Computed values

| Crystal | Symmetry | Case | Method | Remark | Result |
|---|---|---|---|---|---|
| BeSnP2 | I-42d | - | PET-OMAD-S (machine-learned potential) | - | shear modulus (Hill average) 44.09 GPa; Young's modulus (Hill average) 110.8 GPa; elastic constant C11 116.2 GPa; elastic constant C12 56.24 GPa; elastic constant C13 54.85 GPa; elastic constant C33 119.2 GPa |
| AlCoRhZr | #216 | - | vdW-DF2 | not the ground state; without LO-TO splitting | highest zone-center phonon 245 cm⁻¹ |
| TiSe2Br2 | #12 | - | HSE03+SOC | - | calculated smallest direct gap 1.539 eV |
| HfSeH2 | #166 | under biaxial strain of -3% in the (0001) plane, other dimensions fixed | LDA (VWN) | doubtful: the gap is so narrow that the bands may be crossed or inverted | calculated band gap 0.05 eV |